When Mo3 S8 W1 [Pmm2, #25] (ε$_{biax}$ = +2.4% in the (001) plane, all other strains zero) is calculated with PBE+D3(BJ), the ⟨d$_{NN}$⟩ is 2.401 Å, the distance from molybdenum to the closest atom in its first coordination shell is 2.399 Å and the longest Mo–neighbour distance in the first coordination sphere is 2.417 Å.
When a sheet of PbSe (+0.5% uniaxial strain in its plane, at right angles to a shortest lattice vector) is calculated with GGA-PBEsol, the ⟨d$_{NN}$⟩ is 2.794 Å, the geometric thickness (center to center of the outermost atoms) is 2.851 Å, the distance from selenium to the closest atom in its first coordination shell is 2.794 Å, the longest Se–neighbour distance in the first coordination sphere is 3.062 Å and the in-plane transverse strain is -0.293 %.
We ran GGA-PBEsol on As2 Cu2 Sr1 [I4/mmm, #139] (same cell size and shape as SrPd$_2$As$_2$) and found that its ⟨d$_{NN}$⟩ is 2.670 Å and its mean bond length between the Cu site and its 4 nearest neighbours is 2.497 Å.
We ran r²SCAN on Ge1 Si3 Sn2 [Imm2, #44] (+1.6% [001] uniaxial strain, lateral dimensions fixed) and found that its ⟨d$_{NN}$⟩ is 2.494 Å, its distance from germanium to the closest atom in its first coordination shell is 2.457 Å and its longest Ge–neighbour distance in the first coordination sphere is 2.621 Å.
When Fe2 Mn1 Ni9 [P4/mmm, #123] (ε$_{biax}$ = +1.6% in the (001) plane, all other strains zero) is calculated with GGA-PBEsol, the ⟨d$_{NN}$⟩ is 2.478 Å, the distance from manganese to the closest atom in its first coordination shell is 2.511 Å and the longest Mn–neighbour distance in the first coordination sphere is 2.515 Å.
When S4 Se4 Ta1 W3 [P3m1, #156] (ε$_{biax}$ = +1.6% in the (0001) plane, all other strains zero) is calculated with PBE+D3(BJ), the ⟨d$_{NN}$⟩ is 2.487 Å, the distance from sulfur to the closest atom in its first coordination shell is 2.431 Å and the longest S–neighbour distance in the first coordination sphere is 2.453 Å.
We ran PBE+D3(BJ) on Al1 Ga4 In3 S8 [P3m1, #156] (same cell size and shape as In$_3$Ga$_4$AlSe$_8$) and found that its ⟨d$_{NN}$⟩ is 2.467 Å and its mean bond length between the S site and its 3 nearest neighbours is 2.467 Å.
We ran r²SCAN on La2 N2 S2 Ti1 [P$\bar{6}$m2, #187] (same cell size and shape as La$_2$ZrN$_2$S$_2$) and found that its ⟨d$_{NN}$⟩ is 2.495 Å and its mean bond length between the Ti site and its 3 nearest neighbours is 2.144 Å.